BaCaPdO3 (C2/c)
functional: revTPSS
remark: doubtful: it includes the strain energy of another functional's geometry
E_form: -2.01 eV atom⁻¹

Sn2Zr3Se8 (C2/m)
functional: PET-OMAD-S (machine-learned potential)
E_form: -1.00 eV atom⁻¹

Co8Fe4SiGe3 (Pm-3m)
functional: MS-PBEl
remark: doubtful: it includes the strain energy of another functional's geometry
E_form: -0.27 eV atom⁻¹

Y5Te (P4/mmm)
functional: LDA
remark: doubtful: it includes the strain energy of another functional's geometry
E_form: -0.36 eV atom⁻¹

Ti2AsPSe8 (C2/m)
functional: r2SCAN+D3(BJ)
E_form: -0.62 eV atom⁻¹

MgNiGa (P-62m)
functional: r2SCAN-L
E_form: -0.26 eV atom⁻¹

Ba2AgIn2 (C2/m)
functional: PET-OMAD-S (machine-learned potential)
E_form: -0.37 eV atom⁻¹

CoTeS2 (R-3m)
functional: optB86b-vdW
remark: doubtful: it includes the strain energy of another functional's geometry
E_form: -0.37 eV atom⁻¹

Y5ScAs3Te3 (Cm)
functional: HSE06
E_form: -1.71 eV atom⁻¹

La2Cd3Ga2 (C2/m)
functional: SevenNet-0 (machine-learned potential)
E_form: -0.46 eV atom⁻¹

VIrCuGa (F-43m)
functional: r2SCAN
E_form: -0.33 eV atom⁻¹

GaAlPSb (Cm)
functional: r2SCAN+rVV10
E_form: -0.35 eV atom⁻¹

Rh2ZnSn4 (R-3m)
functional: PBEsol
E_form: -0.35 eV atom⁻¹

Nb4AlC2P (P-6m2)
functional: r2SCAN+SOC
E_form: -0.76 eV atom⁻¹

BaCuAs (I4_1md)
functional: OFR2
remark: doubtful: it includes the strain energy of another functional's geometry
E_form: -0.81 eV atom⁻¹

Pb5SSe2Te2 (Imm2)
functional: HSE06
remark: doubtful: it includes the strain energy of another functional's geometry
E_form: -0.51 eV atom⁻¹

Cu2HPS4 (P1)
functional: PET-OMAD-S (machine-learned potential)
E_form: -0.28 eV atom⁻¹

RuTlTeO6 (P312)
functional: r2SCAN
remark: doubtful: it includes the strain energy of another functional's geometry
E_form: -1.05 eV atom⁻¹

Ba2SrCaS4 (P2/m)
functional: r2SCAN
E_form: -2.43 eV atom⁻¹

RbLiSnBr6 (P312)
functional: SCAN
remark: doubtful: it includes the strain energy of another functional's geometry
E_form: -1.36 eV atom⁻¹

AlGaGe4Sb2 (I-4)
functional: r2SCAN+SOC
remark: doubtful: it includes the strain energy of another functional's geometry
E_form: 0.00 eV atom⁻¹

IrRh2Pt (R-3m)
functional: vdW-DF-cx
remark: doubtful: it includes the strain energy of another functional's geometry
E_form: -0.02 eV atom⁻¹

Rb8SeSTe2 (P2/m)
functional: WC
E_form: -1.16 eV atom⁻¹

Ba3LaS4 (P2/c)
functional: vdW-DF2
remark: doubtful: it includes the strain energy of another functional's geometry
E_form: -2.45 eV atom⁻¹

AgIn4 (I4/mmm)
functional: WC
E_form: 0.01 eV atom⁻¹

Sr3Zn3Si2Ge (R32)
functional: PBEsol+D3(BJ)
E_form: -0.48 eV atom⁻¹

Sc4Hf5ZrCo4 (P1)
functional: HSE06
remark: doubtful: it includes the strain energy of another functional's geometry
E_form: -0.06 eV atom⁻¹

CaAg2Zn2 (I4/mmm)
functional: PBEsol
E_form: -0.18 eV atom⁻¹

Pt2Sn3 (R-3c)
functional: mBEEF
remark: doubtful: it includes the strain energy of another functional's geometry
E_form: -0.54 eV atom⁻¹

Sn2PtS6 (C2/m), two-dimensional crystal, 1 layer
functional: MACE-MPA-0+D3(BJ) (machine-learned potential)
E_form: -0.41 eV atom⁻¹

titanium ditelluride (P6_3mc), two-dimensional crystal, 1 layer
functional: r2SCAN+D3(BJ)
E_form: -0.72 eV atom⁻¹

CsRbC2O2 (Cmcm)
functional: revTPSS
remark: doubtful: it includes the strain energy of another functional's geometry
E_form: -0.85 eV atom⁻¹